Simulation summary

* amorphous Ga-Zn oxide (Ga:Zn = 1:5), Zn atom (bonded to 4 O; 2.95 Å from the defect) at interstitial H (charge +1; as a hydroxyl; nearest metals Zn at 2.5 Å, Zn at 2.5 Å, Zn at 2.6 Å, Zn at 2.8 Å and Zn at 2.9 Å): LAK on r2SCAN geometries (remark: such values missed their lab check; a learned potential made the glass; includes a lasting rearrangement of the glass) ⁶⁷Zn NMR quadrupolar coupling parameter C_Q 33.5 MHz